Simulation summary

Formula; Space group; Theory; Remark; Energy released in the reaction with solid sulfur [eV per S atom]
Ni7Pd; Fm-3m; r2SCAN; the crystal is unstable; 1.153